Calculated properties

r2SCAN on r2SCAN+rVV10 geometries run on dried a-SiO2 slab with a free OH coverage of 1.4 nm⁻² and strained Si exposed at the surface, surface Si atom (bonded to 3 O, and to F of the adsorbate; 1.5 Å below the adsorbate-free surface's top heavy atom) beside reacted XeF2 (split into FXe (on O) and F (on Si)), at a coverage of 0.69/nm² (remark: one small patch, and a learned potential made the glass; the surface is metastable, as it has a lower form; other products may be lower) finished: ground-state Bader charge of Si = 3.25 e, Si Bader charge (core-hole state, incl. hole charge) = 3.54 e
r2SCAN on r2SCAN+rVV10 geometries run on pristine p(2×2)-reconstructed Si(100) with buckled dimers, surface Si atom (bonded to 3 Si, and to N of the adsorbate; 0.4 Å below the adsorbate-free surface's top heavy atom) beside the adsorbed product of the step Hf(NEtMe)4 → Hf(NEtMe)3* + NEtMe*, at a coverage of 0.85/nm² (remark: the product may have lower forms) finished: ground-state Bader charge of Si = 0.30 e, Si Bader charge (core-hole state, incl. hole charge) = -0.53 e